Calculated properties

| Formula | System | Functional | Remark | Desorption energy of the gaseous product [eV] |
|---|---|---|---|---|
| hydroxylated α-Al2O3(0001) with 5.1 terminal and 5.1 bridging OH per nm² | reaction O-H* + InMe3 → O-InMe2* + CH4 (first ligand exchange), in-plane supercell area of 1.37 nm² | r2SCAN+rVV10 | not checked against measurements; includes a rearrangement after desorption | -0.44 |
| Si0.5Ge0.5(100)-(2×1), with one F on each dimer atom | etch step (*Si)SiF3 + *Ge-F → *Si-*Ge + SiF4(g), where the two that stay were already bonded before the step (SiF4 leaving, with a neighbour's F; once the site has reacted with 2 F2), at the Si that starts bonded to F at 1.56, F at 1.58, F at 1.60 and Si at 2.33 Å, whose 2.33 Å bond breaks, 1.22 nm² cell | rev-vdW-DF2//r2SCAN+rVV10 | r2SCAN+rVV10 missed its lab check on desorption; includes a rearrangement after desorption; may include the relief of strain in an etched pit; one random arrangement of the alloy | -0.28 |